Computed values

- TiI4 adsorbed at the fluorinated (-111) face of monoclinic HfO2, 18.3 F per square nanometre, non-dissociative adsorption, θ = 0.76 nm⁻²: r²SCAN+rVV10 (remark: the surface is metastable, as it has a lower form; a bond of the surface opens) net atoms-in-molecules (Bader) charge on the adsorbate 0.25 e, adsorption-induced change in vacuum level, ΔE_vac -0.76 eV
- N2H4 on p(2×1)-O/Mo(110), 0.5 ML O in threefold hollows, non-dissociative adsorption, θ = 0.89 nm⁻²: r²SCAN+rVV10 net atoms-in-molecules (Bader) charge on the adsorbate 0.18 e, change in work function on adsorption (ΔΦ) -1.31 eV
- TiI adsorbed on an aluminum-terminated γ-TiAl(110) slab: rev-vdW-DF2 net QTAIM charge on the adsorbate 0.13 e, ΔΦ (after minus before adsorption) at one adsorbate per 1.37 nm² 0.10 eV, wavenumber of the stiffest harmonic adsorbate mode 255 cm^-1
- SiN(CH3)2 adsorbed on Si-terminated NbSi2(10-12): rev-vdW-DF2 net QTAIM charge on the adsorbate -0.03 e, ΔΦ (after minus before adsorption) at one adsorbate per 1.53 nm² -0.63 eV, wavenumber of the stiffest harmonic adsorbate mode 3011 cm^-1
- H2 adsorbed on Ir(111) precovered with 23.3 B per nm², 1.03 nm² cell: rev-vdW-DF2 (remark: the search may have missed a lower arrangement of the layer) net QTAIM charge on the adsorbate -0.01 e, ΔΦ_ads -0.01 eV, wavenumber of the stiffest harmonic adsorbate mode 4260 cm^-1
- OH adsorbate on the clean (111) surface of copper, non-dissociative adsorption, θ = 1.14 nm⁻²: r²SCAN+rVV10 net atoms-in-molecules (Bader) charge on the adsorbate -0.61 e, change in work function on adsorption (ΔΦ) -0.48 eV, absolute Hirshfeld spin moment of the adsorbate 0.00 Bohr magnetons
- AlMe2Cl on F-terminated Si(100)-(2×1) with one F per dimer atom, non-dissociative adsorption, θ = 0.85 nm⁻²: r²SCAN+rVV10 (remark: at best metastable, as a reacted form is lower in r2SCAN+rVV10) net atoms-in-molecules (Bader) charge on the adsorbate 0.11 e, adsorption-induced change in vacuum level, ΔE_vac -0.31 eV
- CHCCH on the silicon-terminated IrSi(011) surface, Miller index referred to axes b < a < c: rev-vdW-DF2 net QTAIM charge on the adsorbate -1.48 e, ΔΦ (after minus before adsorption) at one adsorbate per 1.57 nm² -0.20 eV, wavenumber of the stiffest harmonic adsorbate mode 3022 cm^-1
- AlMe2Cl adsorbed on bare diamond(100), with symmetric dimers (2×1), coverage 0.99 per nm², intact: r²SCAN+rVV10 (remark: partly dissociated, with a bond stretched by over 18%; at best metastable, as a reacted form is lower in r2SCAN+rVV10) net atoms-in-molecules (Bader) charge on the adsorbate 0.47 e, adsorption-induced change in vacuum level, ΔE_vac -0.19 eV, absolute Hirshfeld spin moment of the adsorbate 0.01 Bohr magnetons
- additional CO on Ru(10-15) already covered with 8.9 CO/nm², A = 1.35 nm²: rev-vdW-DF2 (remark: the layer rearranges into a higher form than its reference, and a lower one may exist; the search may have missed a lower arrangement of the layer) net QTAIM charge on the adsorbate -0.74 e, ΔΦ_ads -0.10 eV, wavenumber of the stiffest harmonic adsorbate mode 1203 cm^-1
- CH3CHC/Rh(111) adsorption system: rev-vdW-DF2 net QTAIM charge on the adsorbate -0.25 e, ΔΦ (after minus before adsorption) at one adsorbate per 1.01 nm² -0.51 eV, wavenumber of the stiffest harmonic adsorbate mode 3009 cm^-1
- CH3CNCH adsorbate on the Al/Ir-terminated IrAl(110) facet: rev-vdW-DF2 net QTAIM charge on the adsorbate -0.31 e, ΔΦ (after minus before adsorption) at one adsorbate per 1.02 nm² -0.19 eV, wavenumber of the stiffest harmonic adsorbate mode 3031 cm^-1
- 2,4-dimethyl-1,3-pentadiene adsorbed on α-cristobalite SiO2(101) with 4.9 single silanols per nm², coverage 0.61 per nm², intact: r²SCAN+rVV10 net atoms-in-molecules (Bader) charge on the adsorbate 0.07 e, adsorption-induced change in vacuum level, ΔE_vac -0.20 eV
- Hf(OtBu)4 adsorbed on hydroxylated monoclinic ZrO2(-111), with 4.5 bridging OH per nm², non-dissociative adsorption, θ = 0.56 nm⁻²: r²SCAN+rVV10 (remark: a bond of the surface opens) net atoms-in-molecules (Bader) charge on the adsorbate 0.00 e, adsorption-induced change in vacuum level, ΔE_vac -0.45 eV
- AlI3 adsorbed on hydroxylated α-Al2O3(0001) with 15.3 × 10¹⁴ bridging OH per cm², non-dissociative adsorption, θ = 0.73 nm⁻²: r²SCAN+rVV10 net atoms-in-molecules (Bader) charge on the adsorbate 0.20 e, adsorption-induced change in vacuum level, ΔE_vac 2.13 eV
- Si-terminated TiSi(210) slab with SiH3SiHSiH3 adsorbed (bulk axes b < c < a): rev-vdW-DF2 net QTAIM charge on the adsorbate -0.81 e, ΔΦ (after minus before adsorption) at one adsorbate per 0.97 nm² -0.11 eV, wavenumber of the stiffest harmonic adsorbate mode 2165 cm^-1